Relaxed structures from a DFT study of interstitial H near the interface of Si3N4 on Si(111)

They can include metastable forms and reference structures, such as a clean host or a free molecule. Learned potentials proposed many of the starting structures, and made any amorphous part.

A periodic cell (H26N83Si172, charge -1), relaxed in r2SCAN:
281
Lattice="11.5491 0 0 0 13.3358 0 -0.9832 0.6514 26.3475" pbc="T T T"
Si 1.611 3.405 0.503
Si 7.424 6.506 0.467
Si 11.131 6.721 0.481
Si 1.814 9.863 0.52
Si 3.606 6.954 0.572
Si 11.26 0.295 0.741
Si 5.278 3.599 0.713
Si 5.707 10.223 0.733
Si 3.454 0.168 0.785
Si 9.347 3.387 0.998
Si 9.312 10.243 0.967
Si 7.489 0.188 1.154
Si 1.635 5.713 1.183
Si 7.475 8.858 1.4
Si 11.272 9.016 1.364
Si 1.574 12.263 1.415
Si 5.431 5.762 1.517
Si 3.755 9.099 1.494
Si 5.459 12.421 1.548
Si 3.483 2.376 1.562
Si 7.262 2.478 1.599
Si 9.325 5.661 1.59
Si 11.323 2.404 1.713
Si 9.436 12.438 1.805
Si 1.661 5.696 3.665
Si 7.437 8.981 3.803
Si 11.28 9.021 3.774
Si 3.636 9.064 3.834
Si 1.617 12.385 3.795
Si 3.545 2.389 3.907
Si 7.38 2.422 3.939
Si 9.345 5.713 3.93
Si 5.504 5.752 3.88
Si 5.474 12.41 3.887
Si 11.303 2.382 4.021
Si 9.416 12.395 4.085
Si 1.677 7.913 4.536
Si 3.557 4.622 4.627
Si 3.55 11.283 4.607
Si 7.411 11.251 4.604
Si 1.662 1.234 4.724
Si 5.476 1.29 4.704
Si 9.323 1.309 4.748
Si 7.407 4.629 4.71
Si 11.311 4.63 4.652
Si 9.373 7.939 4.655
Si 5.513 7.953 4.69
Si 11.329 11.226 4.692
Si 1.686 7.911 6.929
Si 3.582 11.282 6.95
Si -0.262 4.61 7.017
Si 3.582 4.603 7.014
Si 9.36 7.933 7.008
Si 5.511 7.952 7.039
Si -0.239 11.279 7.027
Si 7.405 11.278 6.976
Si 1.672 1.269 7.074
Si 5.505 1.29 7.054
Si 9.332 1.287 7.096
Si 7.435 4.618 7.055
Si 1.683 10.146 7.717
Si 9.346 10.176 7.713
Si 1.648 3.508 7.842
Si -0.242 6.827 7.763
Si 3.593 6.809 7.804
Si 7.423 6.836 7.814
Si 5.487 10.187 7.797
Si -0.268 13.518 7.845
Si 3.602 13.473 7.799
Si 5.523 3.514 7.86
Si 9.351 3.501 7.867
Si 7.398 13.491 7.865
Si 1.686 10.178 10.039
Si 9.346 10.179 10.034
Si -0.236 6.816 10.109
Si 3.627 13.464 10.131
Si 1.641 3.518 10.22
Si 5.563 3.51 10.247
Si 9.341 3.479 10.243
Si 3.621 6.782 10.172
Si 7.409 6.825 10.156
Si 5.49 10.188 10.161
Si -0.26 13.553 10.213
Si 7.394 13.485 10.26
Si -0.257 9.077 10.714
Si 3.605 2.359 10.833
Si 3.554 9.023 10.837
Si 7.44 9.066 10.84
Si 9.352 5.738 10.88
Si 1.688 12.394 10.875
Si 9.367 12.367 10.883
Si 1.677 5.752 11.013
Si -0.283 2.444 11.12
Si 5.542 5.72 11.118
Si 5.468 12.361 11.115
Si 7.44 2.349 11.168
Si -0.278 9.083 13.001
Si 3.601 2.354 13.128
Si 3.476 9.047 13.149
Si 9.355 5.809 13.198
Si 7.398 9.085 13.157
Si 9.378 12.347 13.205
Si 1.67 12.454 13.21
Si 1.772 5.808 13.402
Si 7.467 2.311 13.646
Si -0.299 2.575 13.554
Si 5.592 5.735 13.562
Si 5.4 12.321 13.556
Si 9.364 8.052 13.878
Si -0.201 11.256 13.884
Si 1.661 1.367 14.029
Si 5.434 8.092 14.001
Si 7.448 11.249 14.026
Si 3.638 4.482 14.09
Si 1.528 8.065 14.075
Si -0.254 5.039 14.211
Si 3.386 11.126 14.17
Si 9.534 1.07 14.292
Si 5.311 1.216 14.338
Si 7.636 4.662 14.349
H 7.634 11.043 15.496
N 9.68 8.23 15.596
N 5.39 8.705 15.621
N 0.147 11.226 15.624
N 1.947 1.454 15.739
N 3.523 3.879 15.692
H 7.091 2.157 15.791
N -0.543 5.878 15.828
N 1.037 8.436 15.799
N 2.999 10.46 15.812
N 9.85 13.593 15.853
N 8.095 4.816 16.045
H 9.363 9.119 15.974
N 4.772 1.235 16.07
H 6.145 8.367 16.214
Si 3.334 2.243 16.316
Si -0.423 7.623 16.318
Si 1.329 10.112 16.322
H 1.527 0.777 16.383
Si 9.723 5.013 16.65
Si 4.304 9.579 16.623
H -0.297 3.176 16.671
Si -0.583 12.403 16.654
N 7.152 2.256 16.804
N 10.279 3.39 16.857
Si 8.768 13.368 17.193
Si 7.103 3.946 17.267
Si 4.021 4.398 17.278
N 7.046 13.018 17.257
Si 5.943 1.157 17.373
N 5.627 4.625 17.503
H 3.229 7.636 17.504
H 8.199 7.858 17.541
H 3.521 12.431 17.561
H 1.985 5.421 17.671
N 5.223 10.581 17.664
N 9.671 11.912 17.657
N 0.651 13.066 17.721
N 3.664 8.511 17.786
N 3.252 2.876 17.894
N 2.927 5.531 18.034
N 10.847 8.16 18.047
N 0.997 10.409 18.019
Si 6.617 11.51 18.028
H 0.305 0.561 18.197
N 9.587 5.808 18.174
Si 9.647 2.719 18.292
N 9.387 1.045 18.431
Si 9.286 7.433 18.414
N 7.852 10.364 18.523
N 3.224 12.167 18.495
N 8.17 3.613 18.646
Si 1.558 11.948 18.703
H 10.085 5.37 18.941
N 5.135 1.442 19.012
Si 0.093 9.345 19.039
Si 9.247 11.218 19.131
H 0.159 3.513 19.171
Si 4.458 11.163 19.167
Si 4.446 8.38 19.294
N -0.598 2.897 19.441
N 6.138 8.114 19.362
H 7.336 1.071 19.537
Si 3.759 2.557 19.456
N 5.889 12.078 19.47
Si 3.074 5.579 19.746
Si 7.349 9.259 19.677
Si 8.695 0.67 19.943
H 1.649 1.689 19.924
N 8.485 7.783 20.003
N 10.348 10.163 19.996
N 3.716 7.122 20.136
Si 7.791 4.183 20.18
Si 5.59 13.592 20.167
N 4.063 4.162 20.273
N 6.605 5.419 20.288
N 1.194 9.009 20.349
N 4.141 9.819 20.251
N 8.597 12.331 20.306
N 1.504 11.988 20.43
N 2.44 1.978 20.495
N 1.525 6.115 20.531
Si 6.832 7.018 20.474
Si 2.212 7.694 20.827
H 9.083 7.894 20.831
N 9.285 4.528 20.937
Si 10.378 3.161 21.02
N 9.171 1.817 21.155
N 6.774 3.242 21.238
Si 5.506 4.417 21.228
N 7.2 9.943 21.21
N 4.375 12.971 21.258
Si 1.363 10.505 21.361
N 6.575 0.659 21.565
Si 2.773 12.522 21.61
Si 7.744 11.554 21.715
N 0.348 3.918 21.788
Si 10.216 10.115 21.78
Si 0.673 5.58 21.909
Si 7.613 1.964 21.978
Si 3.78 9.657 22.029
N 6.528 7.363 22.143
Si 2.068 1.965 22.212
N 2.751 10.943 22.305
N 2.764 8.258 22.363
Si 9.429 5.047 22.527
N -0.835 6.207 22.525
Si 6.607 8.985 22.549
N 0.148 10.473 22.499
N 9.122 11.177 22.599
Si 5.491 13.144 22.57
N 9.609 8.705 22.733
N 2.421 13.676 22.769
N 5.187 4.997 22.87
N 6.536 11.901 23.006
H 2.622 5.483 23.1
N 5.087 9.569 23.064
N 0.596 1.924 23.194
N 3.332 2.699 23.245
N 8.059 5.522 23.323
N 1.706 5.892 23.28
N 9.952 3.612 23.392
Si 6.459 6.122 23.397
Si 0.104 3.532 23.494
Si 10.498 7.497 23.638
N 7.817 1.904 23.672
Si 1.999 7.556 23.764
Si 8.918 9.924 23.79
Si 3.296 1.079 24.031
Si 4.392 3.859 24.005
N 0.452 8.23 24.038
N 4.961 13.914 24.007
N 7.297 9.54 24.078
Si 5.957 10.664 24.08
Si 0.232 9.969 24.162
Si 6.359 1.528 24.564
Si 9.129 2.675 24.591
Si 0.58 1.715 24.907
N 5.609 2.991 24.863
N 10.193 10.133 24.887
H 1.526 11.83 24.876
Si 8.368 5.724 25.008
H 3.906 8.017 24.98
N 9.695 6.899 25.125
N 0.633 3.498 25.166
H 6.289 3.667 25.209
N 6.736 6.462 25.156
N 2.971 7.67 25.172
N 1.19 10.924 25.179
H 4.927 12.249 25.218
H 3.362 5.566 25.328
N 2.156 0.99 25.38
N 10.351 1.473 25.353
N 3.873 4.692 25.395
H 10.15 11.01 25.391
N 5.094 11.258 25.397
N 8.551 4.049 25.593
H 7.668 13.323 25.609
N 7.063 0.758 25.865
H 8.176 11.254 25.863
H 0.744 9.014 26.342

A periodic cell (H26N83Si172, net moment 1 μB), relaxed in r2SCAN:
281
Lattice="11.5491 0 0 0 13.3358 0 -0.9832 0.6514 26.3475" pbc="T T T"
Si 1.55 3.364 0.528
Si 7.417 6.52 0.456
Si 11.12 6.697 0.487
Si 11.218 0.299 0.738
Si 5.234 3.59 0.709
Si 3.583 6.878 0.699
Si 1.785 10.185 0.664
Si 5.697 10.208 0.717
Si 3.493 0.187 0.785
Si 9.319 10.235 0.931
Si 9.306 3.38 1.005
Si 7.487 0.18 1.154
Si 1.592 5.657 1.213
Si 11.318 9 1.285
Si 7.477 8.85 1.392
Si 3.691 9.105 1.442
Si 1.576 12.395 1.502
Si 3.449 2.381 1.592
Si 7.225 2.467 1.607
Si 5.461 5.735 1.552
Si 9.302 5.66 1.597
Si 5.465 12.403 1.554
Si 11.275 2.389 1.738
Si 9.431 12.414 1.806
Si 1.661 5.676 3.692
Si 11.323 9.009 3.729
Si 3.637 9.034 3.812
Si 7.449 8.974 3.796
Si 3.551 2.382 3.932
Si 7.373 2.412 3.946
Si 5.513 5.731 3.914
Si 9.348 5.706 3.936
Si 1.629 12.384 3.871
Si 5.485 12.4 3.894
Si 11.294 2.369 4.044
Si 9.422 12.381 4.086
Si 1.691 7.893 4.533
Si 3.566 4.61 4.641
Si 9.401 7.942 4.619
Si 7.421 11.235 4.598
Si 3.574 11.255 4.602
Si 1.666 1.243 4.746
Si 5.481 1.274 4.713
Si 9.319 1.292 4.749
Si 7.423 4.61 4.72
Si 11.308 4.614 4.659
Si 5.529 7.943 4.673
Si 11.332 11.201 4.686
Si 1.699 7.897 6.928
Si 3.596 11.259 6.948
Si -0.253 4.597 7.024
Si 3.594 4.589 7.025
Si 5.52 7.943 7.027
Si 9.383 7.93 6.984
Si -0.23 11.259 7.024
Si 7.417 11.265 6.974
Si 1.68 1.259 7.091
Si 5.514 1.276 7.061
Si 9.337 1.272 7.097
Si 7.447 4.605 7.061
Si 1.695 10.13 7.71
Si 9.358 10.162 7.708
Si 1.66 3.497 7.845
Si -0.23 6.816 7.753
Si 3.609 6.797 7.796
Si 7.443 6.83 7.787
Si 5.504 10.172 7.793
Si -0.261 13.5 7.836
Si 3.613 13.454 7.792
Si 5.536 3.499 7.859
Si 9.363 3.486 7.865
Si 7.408 13.475 7.864
Si 1.698 10.165 10.034
Si 9.36 10.164 10.031
Si -0.223 6.804 10.101
Si 7.426 6.817 10.137
Si 3.639 13.447 10.126
Si 1.656 3.505 10.222
Si 5.578 3.496 10.244
Si 9.354 3.463 10.241
Si 3.636 6.771 10.165
Si 5.505 10.175 10.158
Si -0.249 13.536 10.207
Si 7.407 13.47 10.258
Si -0.242 9.062 10.708
Si 3.62 2.344 10.824
Si 3.568 9.011 10.829
Si 7.454 9.052 10.833
Si 9.366 5.724 10.866
Si 1.7 12.38 10.868
Si 9.38 12.351 10.877
Si 1.693 5.741 11.002
Si -0.269 2.428 11.111
Si 5.559 5.709 11.101
Si 5.481 12.347 11.11
Si 7.454 2.334 11.162
Si -0.264 9.07 12.996
Si 3.616 2.34 13.12
Si 3.489 9.037 13.143
Si 9.367 5.796 13.186
Si 7.41 9.071 13.153
Si 9.391 12.332 13.199
Si 1.682 12.442 13.204
Si 1.787 5.796 13.393
Si -0.286 2.56 13.544
Si 5.604 5.725 13.546
Si 7.48 2.298 13.64
Si 5.413 12.308 13.551
Si 9.376 8.038 13.871
Si -0.188 11.243 13.88
Si 1.674 1.355 14.02
Si 5.445 8.081 13.996
Si 7.462 11.235 14.021
Si 3.652 4.47 14.079
Si 1.542 8.053 14.069
Si -0.24 5.025 14.195
Si 3.399 11.115 14.165
Si 9.546 1.057 14.283
Si 5.325 1.203 14.332
Si 7.643 4.652 14.335
H 7.648 11.03 15.493
N 9.69 8.218 15.593
N 5.396 8.688 15.622
N 0.158 11.214 15.625
N 1.956 1.447 15.734
N 3.538 3.871 15.688
H 7.109 2.151 15.792
N -0.532 5.868 15.817
N 1.052 8.424 15.799
N 3.012 10.452 15.813
N 9.863 13.582 15.851
N 8.093 4.815 16.038
H 9.384 9.116 15.959
N 4.782 1.224 16.07
H 6.152 8.347 16.213
Si 3.344 2.235 16.308
Si -0.411 7.611 16.306
Si 1.341 10.102 16.317
H 1.544 0.764 16.373
H -0.306 3.161 16.639
Si 9.725 5.01 16.628
Si 4.314 9.569 16.618
Si -0.571 12.395 16.649
N 7.16 2.254 16.805
N 10.275 3.385 16.838
Si 8.78 13.359 17.188
Si 7.107 3.946 17.261
Si 4.03 4.39 17.272
N 7.057 13.013 17.263
Si 5.952 1.151 17.367
N 5.632 4.619 17.519
H 3.232 7.633 17.503
H 8.193 7.857 17.534
H 3.527 12.435 17.571
H 1.994 5.428 17.665
N 5.234 10.569 17.67
N 9.685 11.906 17.662
N 0.661 13.054 17.725
N 3.669 8.506 17.79
N 3.258 2.868 17.891
N 2.934 5.524 18.035
N 10.853 8.153 18.047
N 1.01 10.399 18.023
Si 6.627 11.505 18.028
H 0.327 0.561 18.187
N 9.589 5.803 18.157
Si 9.647 2.717 18.271
N 9.397 1.042 18.426
Si 9.288 7.429 18.393
N 7.864 10.361 18.53
N 3.233 12.163 18.505
N 8.177 3.611 18.644
Si 1.567 11.939 18.703
H 10.15 5.391 18.895
N 5.143 1.433 19.017
Si 0.098 9.339 19.034
H 0.165 3.519 19.135
Si 9.259 11.216 19.134
Si 4.468 11.156 19.162
Si 4.451 8.373 19.292
Si 3.768 2.546 19.449
N -0.589 2.905 19.416
N 6.142 8.114 19.367
H 7.346 1.071 19.542
N 5.898 12.066 19.477
Si 3.085 5.568 19.741
Si 7.357 9.256 19.677
Si 8.708 0.668 19.936
H 1.639 1.73 19.918
N 8.49 7.777 19.993
N 10.359 10.158 20.007
N 3.717 7.119 20.145
Si 7.799 4.181 20.174
Si 5.6 13.583 20.168
N 4.066 4.154 20.276
N 6.612 5.416 20.288
N 4.142 9.813 20.257
N 8.611 12.33 20.311
N 1.194 9.002 20.357
N 1.52 11.974 20.44
N 2.444 1.966 20.495
N 1.529 6.105 20.536
Si 6.844 7.014 20.465
Si 2.211 7.687 20.814
H 9.098 7.878 20.813
N 9.292 4.528 20.945
Si 10.383 3.162 20.986
N 9.186 1.82 21.15
N 6.783 3.243 21.242
Si 5.512 4.414 21.22
N 7.208 9.939 21.215
N 4.388 12.968 21.272
Si 1.372 10.498 21.364
N 6.591 0.653 21.567
Si 2.785 12.516 21.616
Si 7.752 11.555 21.71
N 0.339 3.904 21.791
Si 10.225 10.105 21.783
Si 0.667 5.561 21.9
Si 7.627 1.962 21.972
Si 3.791 9.66 22.019
N 6.541 7.36 22.137
Si 2.075 1.949 22.207
N 2.755 10.935 22.332
N 2.752 8.257 22.372
Si 9.434 5.036 22.538
N -0.819 6.199 22.549
Si 6.613 8.979 22.546
N 0.164 10.441 22.517
N 9.131 11.167 22.599
Si 5.506 13.152 22.578
N 9.633 8.698 22.762
N 2.434 13.668 22.776
N 5.181 5.008 22.864
H 2.652 5.513 23.036
N 6.541 11.895 23.01
N 5.085 9.547 23.073
N 0.604 1.909 23.198
N 3.332 2.696 23.246
N 8.063 5.517 23.331
N 1.724 5.87 23.273
N 9.953 3.62 23.425
Si 6.467 6.122 23.382
Si 0.093 3.508 23.493
N 7.827 1.902 23.668
Si 1.958 7.53 23.709
Si 10.492 7.478 23.668
Si 8.918 9.925 23.794
N 4.978 0.601 24.014
Si 3.305 1.075 24.034
Si 4.392 3.856 23.982
N 0.458 8.213 24.143
N 7.3 9.534 24.079
Si 5.959 10.661 24.074
Si 0.21 9.963 24.174
Si 6.367 1.563 24.565
Si 9.126 2.669 24.6
N 5.645 3.051 24.841
Si 0.593 1.701 24.91
N 10.191 10.162 24.9
Si 8.35 5.709 25.022
H 3.811 8.192 25.018
H 2.006 11.287 24.961
H 6.353 3.719 25.149
H 3.543 6.552 25.108
N 9.681 6.888 25.138
N 0.652 3.493 25.169
N 6.71 6.447 25.15
N 3.073 7.494 25.155
H 4.956 12.259 25.226
H 2.697 4.637 25.328
N 1.16 10.827 25.27
H 10.146 11.069 25.347
N 2.172 0.992 25.388
N 10.359 1.472 25.357
N 3.717 4.671 25.359
N 5.059 11.254 25.373
N 8.528 4.036 25.602
H 7.665 13.353 25.596
H 8.148 11.27 25.837
N 7.073 0.793 25.867

A periodic cell (H26N83Si172, net moment 1 μB), relaxed in r2SCAN:
281
Lattice="11.5491 0 0 0 13.3358 0 -0.9832 0.6514 26.3475" pbc="T T T"
Si 7.412 6.543 0.445
Si 1.59 3.335 0.506
Si 11.142 6.699 0.465
Si 3.601 6.948 0.573
Si 1.788 10.221 0.646
Si 11.103 0.354 0.741
Si 5.265 3.639 0.705
Si 5.703 10.226 0.718
Si 3.615 0.15 0.828
Si 9.323 10.248 0.919
Si 9.31 3.438 1.011
Si 7.478 0.212 1.147
Si 1.637 5.669 1.159
Si 11.326 9.018 1.258
Si 7.479 8.867 1.388
Si 1.552 12.478 1.393
Si 3.497 2.376 1.536
Si 5.436 5.795 1.535
Si 3.683 9.13 1.459
Si 7.244 2.502 1.628
Si 9.308 5.707 1.597
Si 11.281 2.435 1.734
Si 5.518 12.383 1.657
Si 9.389 12.422 1.823
Si 1.674 5.688 3.651
Si 11.331 9.022 3.713
Si 7.457 8.985 3.798
Si 3.641 9.067 3.818
Si 1.637 12.408 3.801
Si 3.569 2.372 3.892
Si 9.354 5.728 3.934
Si 5.514 5.755 3.893
Si 7.388 2.427 3.96
Si 11.3 2.388 4.036
Si 5.523 12.392 3.968
Si 9.425 12.394 4.098
Si 1.698 7.905 4.526
Si 3.569 4.61 4.615
Si 9.406 7.958 4.627
Si 3.566 11.284 4.611
Si 1.673 1.253 4.726
Si 5.492 1.288 4.728
Si 7.421 4.636 4.72
Si 11.319 4.637 4.651
Si 5.527 7.962 4.679
Si 7.447 11.232 4.653
Si 11.35 11.222 4.667
Si 9.33 1.309 4.762
Si 1.7 7.907 6.923
Si -0.25 4.611 7.017
Si 3.593 4.595 7.008
Si 9.388 7.943 6.99
Si 5.521 7.957 7.031
Si -0.22 11.273 7.012
Si 3.59 11.277 6.956
Si 7.43 11.266 7.012
Si 1.685 1.269 7.077
Si 5.517 1.29 7.072
Si 9.341 1.283 7.107
Si 7.448 4.621 7.061
Si 1.694 10.139 7.718
Si 9.373 10.172 7.726
Si 1.659 3.508 7.841
Si -0.228 6.826 7.76
Si 3.608 6.803 7.793
Si 7.442 6.845 7.796
Si 5.498 10.185 7.805
Si -0.255 13.511 7.839
Si 3.612 13.469 7.803
Si 5.535 3.514 7.865
Si 9.364 3.5 7.867
Si 7.411 13.487 7.879
Si 1.697 10.171 10.04
Si 9.367 10.17 10.044
Si -0.222 6.81 10.108
Si 7.424 6.825 10.144
Si 3.638 13.458 10.136
Si 1.654 3.511 10.219
Si 5.575 3.506 10.249
Si 9.353 3.474 10.243
Si 3.634 6.775 10.165
Si 5.501 10.182 10.167
Si -0.247 13.543 10.21
Si 7.407 13.478 10.269
Si -0.24 9.067 10.72
Si 3.616 2.354 10.833
Si 3.565 9.014 10.834
Si 7.454 9.061 10.839
Si 9.363 5.734 10.874
Si 1.7 12.386 10.875
Si 9.381 12.359 10.885
Si 1.692 5.745 11.009
Si -0.27 2.436 11.114
Si 5.556 5.716 11.11
Si 5.479 12.354 11.119
Si 7.453 2.344 11.168
Si -0.264 9.069 13.004
Si 3.61 2.344 13.129
Si 3.486 9.033 13.146
Si 9.364 5.8 13.193
Si 7.407 9.073 13.157
Si 9.392 12.334 13.206
Si 1.682 12.441 13.21
Si 1.786 5.794 13.399
Si -0.287 2.564 13.547
Si 7.478 2.301 13.646
Si 5.602 5.72 13.555
Si 5.411 12.31 13.559
Si 9.374 8.042 13.877
Si -0.187 11.242 13.883
Si 1.671 1.354 14.026
Si 5.443 8.073 13.994
Si 7.46 11.237 14.025
Si 3.648 4.468 14.097
Si 1.541 8.05 14.075
Si -0.243 5.027 14.2
Si 3.399 11.111 14.169
Si 9.548 1.059 14.286
Si 5.32 1.207 14.336
Si 7.644 4.651 14.344
H 7.646 11.025 15.494
N 9.69 8.218 15.595
N 5.388 8.661 15.621
N 0.165 11.212 15.621
N 1.952 1.44 15.736
N 3.528 3.867 15.702
H 7.118 2.136 15.79
N -0.534 5.864 15.817
N 1.049 8.418 15.799
N 3.012 10.438 15.808
N 9.869 13.582 15.845
N 8.1 4.805 16.043
H 9.375 9.108 15.973
N 4.778 1.227 16.067
H 6.132 8.303 16.218
Si 3.335 2.228 16.32
Si -0.413 7.606 16.312
Si 1.342 10.095 16.319
H 1.535 0.76 16.378
H -0.288 3.16 16.649
Si 9.731 5 16.638
Si 4.311 9.549 16.618
Si -0.566 12.391 16.647
N 7.166 2.24 16.803
N 10.292 3.379 16.847
N 7.061 13.002 17.243
Si 8.785 13.357 17.183
Si 7.111 3.93 17.264
Si 4.024 4.378 17.291
Si 5.951 1.143 17.363
N 5.632 4.598 17.517
H 3.222 7.62 17.509
H 8.202 7.828 17.533
N 9.686 11.896 17.643
H 3.53 12.41 17.555
H 1.989 5.404 17.677
N 5.237 10.551 17.654
N 0.666 13.046 17.723
N 3.663 8.492 17.79
N 3.241 2.855 17.904
N 2.927 5.511 18.049
N 10.857 8.142 18.046
N 1.012 10.389 18.02
Si 6.633 11.486 18.004
H 0.321 0.543 18.197
N 9.605 5.791 18.166
Si 9.664 2.71 18.282
N 9.424 1.032 18.42
Si 9.294 7.415 18.404
N 7.871 10.342 18.509
N 3.239 12.144 18.49
N 8.187 3.603 18.64
Si 1.573 11.929 18.701
H 10.166 5.376 18.902
N 5.13 1.423 19.001
Si 0.109 9.324 19.036
Si 9.267 11.198 19.114
H 0.176 3.514 19.164
Si 4.473 11.137 19.153
Si 4.442 8.36 19.297
N -0.583 2.903 19.438
N 6.138 8.104 19.355
N 5.907 12.048 19.448
H 7.364 1.072 19.472
Si 3.737 2.528 19.47
Si 7.356 9.244 19.663
Si 3.074 5.554 19.759
Si 8.705 0.657 19.923
H 1.607 1.735 19.939
N 8.487 7.766 19.993
N 10.367 10.145 19.994
N 3.711 7.104 20.148
Si 5.603 13.565 20.125
Si 7.796 4.174 20.168
N 4.057 4.137 20.279
N 6.611 5.411 20.294
N 4.147 9.802 20.256
N 8.622 12.315 20.283
N 1.203 8.984 20.354
N 1.528 11.964 20.435
N 2.409 1.959 20.526
Si 6.832 7.011 20.465
N 1.533 6.072 20.575
Si 2.21 7.665 20.844
H 9.089 7.876 20.817
Si 10.378 3.143 21.01
N 9.286 4.509 20.954
N 9.176 1.808 21.147
N 6.756 3.218 21.193
Si 5.503 4.401 21.215
N 7.22 9.931 21.2
N 4.401 12.952 21.238
Si 1.389 10.485 21.362
N 6.646 0.604 21.49
Si 2.795 12.517 21.606
Si 7.776 11.545 21.687
Si 10.24 10.097 21.77
Si 7.603 1.957 21.936
N 0.359 3.854 21.854
Si 0.687 5.534 21.957
Si 3.792 9.646 22.029
N 6.508 7.368 22.129
Si 1.984 1.94 22.258
N 2.768 10.937 22.327
N 2.752 8.254 22.381
Si 9.423 5.048 22.538
N -0.821 6.191 22.537
Si 6.618 8.986 22.542
N 0.176 10.433 22.507
Si 5.565 13.119 22.503
N 9.153 11.169 22.579
N 9.632 8.699 22.752
N 2.448 13.671 22.775
N 5.179 4.979 22.866
N 6.577 11.879 22.987
H 2.634 5.494 23.138
N 5.097 9.566 23.072
N 0.484 1.809 23.234
N 3.267 2.706 23.293
N 8.044 5.551 23.311
N 1.71 5.883 23.326
Si 6.434 6.131 23.376
Si 0.055 3.439 23.544
N 9.918 3.648 23.452
N 7.741 1.984 23.631
Si 10.499 7.478 23.649
Si 1.993 7.552 23.783
Si 8.932 9.934 23.78
N 5.066 0.622 23.869
Si 3.432 1.076 23.951
Si 4.354 3.874 24.015
N 0.44 8.213 24.134
N 7.315 9.543 24.076
Si 5.972 10.672 24.071
Si 0.22 9.953 24.167
Si 6.343 1.564 24.538
Si 8.985 2.759 24.597
N 5.527 2.981 24.916
N 10.205 10.207 24.891
Si 0.228 1.56 24.961
Si 8.317 5.77 24.996
H 3.92 8.02 24.983
H 2.185 10.884 25.032
N 6.698 6.512 25.132
N 9.671 6.908 25.126
N 0.567 3.353 25.209
N 2.977 7.697 25.181
H 4.983 12.293 25.234
H 2.158 13.124 25.176
H 6.186 3.66 25.296
H 3.39 5.64 25.32
N 1.196 10.824 25.252
H 10.158 11.142 25.28
N 2.63 0.663 25.415
N 10.018 1.53 25.37
N 3.859 4.745 25.394
N 5.081 11.287 25.377
N 8.44 4.117 25.605
H 7.686 13.404 25.601
N 7.011 0.78 25.849
H 8.154 11.297 25.832
